Calculated properties

scheelite-type lutetium vanadate(001) surface (I4_1/a, No. 88) (film thickness 5.5 Å) was studied in PBE, where its electron affinity χ equals 4.43 eV.